Simulation summary

compound, space group, case, theory, remark, result, experiment
CuPt-ordered AlInP2(11-20), "R3m, no. 160", 8.0 Å film, PBEsol, -, ionization potential (IP) 5.55 eV, -
NiAs-type CuSn(10-10), -, 3.6 Å film, LDA, doubtful, WF 4.43 eV, -
Ga8S3Se5, "Cm, no. 8", "free-standing 2D crystal, 2 layers", PBE+D3(BJ), doubtful, CBM depth below vacuum 4.00 eV, -
Cs4Li3NaO8Si2, "P1, no. 1", -, PBEsol, doubtful: it includes the strain energy of another functional's geometry, ΔHf -2.26 eV/atom, -
ZrTi2SnTe8 (zirconium titanium tin telluride), "P2/m, no. 10", "free-standing 2D crystal, 2 layers", r2SCAN, -, "near-Fermi-level density of states (DOS, window half-width ≈ 0.2 eV) 0.358 states/eV per atom", -
lithium nitride hydride (Li4NH), "C2/c, no. 15", "carbon atom occupying a nitrogen lattice site (C_{N}), 1 in 4", PBE, doubtful: it includes the strain energy of another functional's geometry, substitutional energy 3.65 eV, -
Cl2NbS2, "C2/m, no. 12", "neutral niobium vacancy (V_{Nb}), 30-atom cell, from the pure elements", PBE, doubtful: it includes the strain energy of another functional's geometry, defect formation energy 5.55 eV, -
InBiPBr, -, "sheet, under +2% of biaxial strain in its plane", revTPSS, -, computed widest gap in the density of states around EF 0.394 eV; computed gap between the highest occupied and lowest unoccupied levels 0.000 eV, -
LaVGe3 (lanthanum vanadium germanide), "P6_3/mmc, no. 194", "potassium atom occupying a lanthanum lattice site (K_{La}), 1 in 6", WC, -, "near-Fermi-level density of states (DOS, window half-width ≈ 0.4 eV) 0.454 states/eV per atom", -
HfTeS2, P21/m, -, RPBE, doubtful: it includes the strain energy of another functional's geometry, ΔHf -0.93 eV/atom, -
BN, F-43m, "Zn substituting for B, 12.5% Zn", mBJ, -, maximum site-projected spin moment 0.196 μ_B, -
trigermanium tetranitride (Ge3N4), "I-43d, no. 220", -, MACE-MPA-0 (machine-learned potential), -, ΔHf -0.03 eV/atom, Ge3N4 (phase not stated): formation enthalpy -15.1 kcal/mol (298 K)